With r²SCAN, we obtain for a (001) slab of orthorhombic scandium monosilicide (ScSi) (Pnma) (top layer Sc, then Si) a γ_surf of 1.53 J m⁻².
Calculations on a trigonal Pd2In3(0001) slab (P-3m1) (top layer In, then Pd) with r²SCAN yield a γ_surf of 1.06 J m⁻².
With r²SCAN, we obtain for a tetragonal LaIr2SnP(100) slab (P4/nmm) (top layer LaIr2SnP, then LaIr2SnP) a γ_surf of 1.43 J m⁻².
Calculations on a monoclinic Sr2LaPtO6(010) slab (P21/c) (top layer O, then O and Sr) with r²SCAN yield a γ_surf of 1.14 J m⁻².
With r²SCAN, we obtain for a monoclinic Gd5Ir2(100) slab (C2/c) (top layer Gd, then Ir) a γ_surf of 0.93 J m⁻².
Calculations on a (101) slab of tetragonal dichromium boride (Cr2B) (I4/mcm) (top layer Cr, then B) with r²SCAN yield a γ_surf of 3.67 J m⁻².
Calculations on a NaCl-type lanthanum phosphide(111) slab (top layer half a plane of P, then La) with r2SCAN+rVV10 yield a γ_surf of 1.74 J m⁻².
Calculations on a spinel nickel germanate(111) slab (top layer half a plane of Ni, then 4 O) with r2SCAN+U yield a γ_surf of 2.13 J m⁻².
With r²SCAN, we obtain for an orthorhombic CuGa2O(SeO3)3(010) slab (Pmna) (top layer half a plane of O, then Se, Ga, 2 O, half a plane of O and O) a γ_surf of 0.50 J m⁻².
Calculations on a triclinic BaCuP2O7(001) slab (P-1) (top layer CuPO3, then O) with r²SCAN yield a γ_surf of 0.79 J m⁻².
With r2SCAN+rVV10, we obtain for a monoclinic TaNi2Te3(10-1) slab (P21/m) (top layer 2 Te, then Te) a γ_surf of 0.19 J m⁻².
With r²SCAN, we obtain for a trigonal K2Hg7(10-10) slab (P-3m1) (top layer Hg, then K) a γ_surf of 0.26 J m⁻².